{"compound": "amorphous InGaZnO4 generated with a cooling rate of 270 K/ps", "system": "O atom (neighbours Ga at 1.80 Å (which has 4 O), Zn at 1.93 Å (5 O), In at 2.10 Å (6 O)), quenched, defect-free, sample ID 2", "method": "HSE06 ΔSCF on r²SCAN geometries", "remark": "not checked against measurements; a learned potential made the glass", "ΔE_B(O 1s) with respect to the pristine-film O average [eV]": -0.49}